Calculated properties

crystal & system & method & BE(Ru 3d5/2) relative to the Fermi edge with single-line experimental calibration [eV] & Ru 3d5/2 binding energy shift relative to the substrate peak [eV] & initial-state contribution to the Ru 3d5/2 core-level shift relative to the substrate peak [eV] & final-state contribution to the Ru 3d5/2 core-level shift relative to the substrate peak [eV] \\
\hline
Ru(0001)-(1×1)-H with H in all fcc hollows & surface Ru atom (bonded to 3 H and 9 Ru; level with the surface's top heavy atom; one of 16 alike) & r2SCAN ΔSCF on r2SCAN+rVV10 geometries & 279.77 & -0.22 & -0.17 & -0.05 \\